DFT results

With r²SCAN, we obtain for monoclinic Zn4Cd2S2TeSe3 (Cm) (-2% [001] uniaxial strain) an electron band mass of 0.13 m0.